## BiAl2Se4 (space group P4/nnc), O on Se's site, in the growth that favours it most
r2SCAN+rVV10 with HSE06 band edges results
formation energy at the VBM for charge state 0: 1.45 eV